With PET-OMat-S (machine-learned potential), we obtain for ordered Cs0.75Rb0.25I [No. 65] an incompressibility of 8 GPa.
With PBEsol, we obtain for HgCd2ZnS3Se [No. 6] an incompressibility of 61 GPa.
With PBEsol, we obtain for B4P2AsSb [No. 115] an incompressibility of 143 GPa.
Calculations on Sc2MnS2Se2 [No. 1] with PBEsol yield an incompressibility of 25 GPa.